DFT results

[r2SCAN+U] monoclinic SrLaFeRuO₆ [Pc]: electrons per atom (filled shells, Ru 4d) = 5.9, band centre from the valence band top (filled shells, Ru 4d) = -3.98 eV, electrons per atom (filled shells, O 2p) = 5.0, band centre from the valence band top (filled shells, O 2p) = -4.02 eV
[r2SCAN] Zr2Nb3Ge4 [P21/c]: electrons per atom (filled shells, Zr 4d) = 3.1, band centre from the Fermi level (filled shells, Zr 4d) = -2.60 eV, electrons per atom (filled shells, Nb 4d) = 4.4, band centre from the Fermi level (filled shells, Nb 4d) = -2.75 eV, electrons per atom (filled shells, Ge 4s) = 1.2, band centre from the Fermi level (filled shells, Ge 4s) = -9.75 eV
[r2SCAN] monoclinic Bi(SO₄)(OH) [P2₁/c]: electrons per atom (filled shells, S 3p) = 1.2, band centre from the valence band top (filled shells, S 3p) = -6.23 eV, electrons per atom (filled shells, O 2p) = 4.9, band centre from the valence band top (filled shells, O 2p) = -3.04 eV
[r2SCAN] orthorhombic Ba₆MgAu₂ [Immm]: electrons per atom (filled shells, Ba 5p) = 6.0, band centre from the Fermi level (filled shells, Ba 5p) = -14.51 eV, electrons per atom (filled shells, Au 5d) = 9.8, band centre from the Fermi level (filled shells, Au 5d) = -4.59 eV
[r2SCAN] orthorhombic Hf₂Rh₂Al [Immm]: electrons per atom (filled shells, Hf 5d) = 2.9, band centre from the Fermi level (filled shells, Hf 5d) = -2.63 eV, electrons per atom (filled shells, Rh 4d) = 8.3, band centre from the Fermi level (filled shells, Rh 4d) = -3.23 eV, electrons per atom (filled shells, Al 3p) = 2.3, band centre from the Fermi level (filled shells, Al 3p) = -3.38 eV
[r2SCAN] hexagonal Y₄C₂BiS [P6̄m2]: electrons per atom (filled shells, Y 4d) = 1.9, electrons per atom (filled shells, C 2p) = 3.4, band centre from the Fermi level (filled shells, C 2p) = -1.74 eV, electrons per atom (filled shells, Bi 6s) = 1.7, band centre from the Fermi level (filled shells, Bi 6s) = -11.02 eV, electrons per atom (filled shells, Bi 6p) = 3.5
[r2SCAN] hexagonal Na₆MoN₄ [P6₃mc]: electrons per atom (filled shells, Mo 4d) = 3.9, band centre from the valence band top (filled shells, Mo 4d) = -3.09 eV, electrons per atom (filled shells, N 2p) = 4.4, band centre from the valence band top (filled shells, N 2p) = -1.43 eV
[r2SCAN] LaYGaSi [Amm2]: electrons per atom (filled shells, Ga 4s) = 1.1, band centre from the Fermi level (filled shells, Ga 4s) = -6.28 eV, electrons per atom (filled shells, Ga 4p) = 2.2, band centre from the Fermi level (filled shells, Ga 4p) = -2.25 eV, electrons per atom (filled shells, Si 3p) = 3.0, band centre from the Fermi level (filled shells, Si 3p) = -2.43 eV